Calculated properties

Formula & Symmetry & Theory & Remark & Energy of mixing from Mg2BiAsO6 and Mg2SbAsO6 in the Cmcm structure [meV/atom] \\
\hline
Mg$_{4}$BiSbAs$_{2}$O$_{12}$ & Amm2, no. 38 & mBEEF & doubtful: the cell and its end members may not have kept one structure & -2.080 \\